DFT results

ZrN (100) surface, bare before adsorption, with 1.2 × 10¹⁴ Br atoms/cm² adsorbed, cell area 0.84 nm²
functional: r2SCAN+rVV10
mean QTAIM (Bader) atomic charge of added Br bonded to 1 Zr: -0.74 e
mean Br-Zr bond length for added Br bonded to 1 Zr: 2.659 angstrom

GaN(101̄0) terminated with one F per top Ga and one H per top N, after adsorption of 2.0 HF per nm², cell area 0.99 nm²
functional: r2SCAN+rVV10
mean QTAIM (Bader) atomic charge of added H bonded to 1 F: 0.76 e
mean H-F bond length for added H bonded to 1 F: 0.946 angstrom